Computed values

When ScHfIrRh in F-43m is calculated with HSEsol, the mean density of states in a window of roughly ±0.4 eV centred on EF is 0.508 states/eV per atom. When W substituting for Bi in Cu3BiSe4 in I-42m (1 in 4) is calculated with r²SCAN, the mean density of states in a window of roughly ±0.4 eV centred on EF is 0.475 states/eV per atom. We ran HSE on a silver atom occupying a molybdenum lattice site in MoAl5 in P6_322 (1 in every 6 substituted) and found that its mean density of states in a window of roughly ±0.4 eV centred on EF is 0.223 states/eV per atom. We ran PBEsol+SOC on a neutral vacant aluminum site in Zr2V3Al in R-3m (24 atoms/cell) and found that its mean density of states in a window of roughly ±0.4 eV centred on EF is 1.618 states/eV per atom. When D019 Ti3Sn in P6_3/mmc is calculated with rVV10, the mean density of states in a window of roughly ±0.4 eV centred on EF is 1.258 states/eV per atom. When a silver atom occupying a magnesium lattice site in Ba2MgAl7 in P-4m2 (1 in every 4 substituted) is calculated with HSE, the mean density of states in a window of roughly ±0.4 eV centred on EF is 0.248 states/eV per atom. We ran DFT-LDA on BaMg2AgIn in Fmm2 and found that its mean density of states in a window of roughly ±0.4 eV centred on EF is 0.704 states/eV per atom. When a hafnium atom occupying an aluminum lattice site (11-fold site) in Cu2Al3 in P-3m1 (1 in every 27 substituted) is calculated with MGGAC, the mean density of states in a window of roughly ±0.4 eV centred on EF is 0.260 states/eV per atom. We ran r2SCAN-L on the neutral phosphorus self-interstitial in RhPO5 in C2/c (28 atoms/cell) and found that its mean density of states in a window of roughly ±0.4 eV centred on EF is 0.263 states/eV per atom, its degree of spin polarisation around EF is -5.76 %, its total magnetization of the cell is 0.995 μB and its largest local magnetic moment (spin contribution) is 0.483 μB. We ran GGA-PBEsol on ScNbCo4 in F-43m and found that its mean density of states in a window of roughly ±0.4 eV centred on EF is 1.273 states/eV per atom. We ran BEEF-vdW on SrAg2GeSi in I4mm and found that its mean density of states in a window of roughly ±0.4 eV centred on EF is 0.318 states/eV per atom. When a neutral Sc-on-Ga antisite (next to 5 Fe, 5 Ga and 2 Sc) in ScFe5Ga7 in Cm (26-atom cell) is calculated with GGA-PBEsol, the mean density of states in a window of roughly ±0.4 eV centred on EF is 0.625 states/eV per atom, the degree of spin polarisation around EF is -16.46 %, the total magnetization of the cell is 15.46 μB and the largest local magnetic moment (spin contribution) is 2.109 μB. When an indium atom occupying a magnesium lattice site (next to 6 Mg and 8 Y) in Mg3Y4Ga in P4/mmm (1 in every 12 substituted) is calculated with optB86b-vdW, the mean density of states in a window of roughly ±0.4 eV centred on EF is 0.886 states/eV per atom. When a neutral vacant nickel site (8-fold site) in Ni6AuCu2Sn3 in I4/mmm (24 atoms/cell) is calculated with r2SCAN+rVV10, the mean density of states in a window of roughly ±0.4 eV centred on EF is 0.551 states/eV per atom. We ran DFT-LDA on LiRuO3 in R-3c (remark: doubtful: a missing or small moment may come from starting with too little spin, or none) and found that its mean density of states in a window of roughly ±0.4 eV centred on EF is 0.630 states/eV per atom. When a neutral vacant rhodium site in CsCl-type SmRh (32 atoms/cell) is calculated with GGA-PBEsol, the mean density of states in a window of roughly ±0.4 eV centred on EF is 4.298 states/eV per atom, the degree of spin polarisation around EF is 88.10 %, the total magnetization of the cell is 86.97 μB and the largest local magnetic moment (spin contribution) is 5.472 μB. We ran DFT-LDA on Sb substituting for Pb in Pb2Sn3HgTe6 in P-1 (1 in 6) and found that its mean density of states in a window of roughly ±0.4 eV centred on EF is 0.259 states/eV per atom. We ran GGA-PBEsol on Nb substituting for Ta in TaW7 in P-4m2 (1 in 4) and found that its mean density of states in a window of roughly ±0.4 eV centred on EF is 0.515 states/eV per atom. When MnPt4PdAs in P4/mmm is calculated with GGA-PBEsol, the mean density of states in a window of roughly ±0.4 eV centred on EF is 0.431 states/eV per atom, the degree of spin polarisation around EF is 39.18 % and the largest local magnetic moment (spin contribution) is 3.939 μB. We ran HSE on a neutral Nb vacancy in Ta2NbIr in P42/mmc (32-atom cell) and found that its mean density of states in a window of roughly ±0.4 eV centred on EF is 0.462 states/eV per atom. We ran r²SCAN on a neutral vacant nitrogen site (site 1 of 6) in Hf3Zr4CN6 in P1 (28 atoms/cell) and found that its mean density of states in a window of roughly ±0.4 eV centred on EF is 0.304 states/eV per atom. We ran DFT-LDA on CaScS2 in R-3m and found that its mean density of states in a window of roughly ±0.4 eV centred on EF is 0.426 states/eV per atom. We ran SG4 on a neutral vacant nitrogen site (site 3 of 4) in Ga3Al3N4P2 in P3m1 (36 atoms/cell) and found that its mean density of states in a window of roughly ±0.4 eV centred on EF is 0.127 states/eV per atom. When TaPt3Se6Te2 in P3m1 is calculated with r2SCAN+D3(BJ), the mean density of states in a window of roughly ±0.4 eV centred on EF is 0.342 states/eV per atom. When Ba3Hg10In in C2/m is calculated with HSE, the mean density of states in a window of roughly ±0.4 eV centred on EF is 0.425 states/eV per atom. When La6Rh4Pd in I-42m is calculated with GGA-PBEsol, the mean density of states in a window of roughly ±0.4 eV centred on EF is 0.635 states/eV per atom. We ran r²SCAN on neutral palladium on the zirconium site (5-fold site) in HfZr2Pd4As4 in P1 (33 atoms/cell) and found that its mean density of states in a window of roughly ±0.4 eV centred on EF is 0.344 states/eV per atom. We ran HSE on a copper atom occupying a chromium lattice site in Hf2CrSi2 in P4/mbm (1 in every 6 substituted) and found that its mean density of states in a window of roughly ±0.4 eV centred on EF is 0.293 states/eV per atom. When a neutral Mg interstitial in Mg4In4Sn in I4/mmm (27-atom cell) is calculated with HSE, the mean density of states in a window of roughly ±0.4 eV centred on EF is 0.332 states/eV per atom. When MnNiZnCd5 in Amm2 is calculated with r²SCAN, the mean density of states in a window of roughly ±0.4 eV centred on EF is 0.389 states/eV per atom, the degree of spin polarisation around EF is -29.71 % and the largest local magnetic moment (spin contribution) is 3.856 μB. We ran HSEsol on SrCaGe2N2 in P2_1/m and found that its mean density of states in a window of roughly ±0.4 eV centred on EF is 0.154 states/eV per atom. We ran GGA-PBEsol on Sr2Mg4SnGe3 in P-4m2 and found that its mean density of states in a window of roughly ±0.4 eV centred on EF is 0.213 states/eV per atom.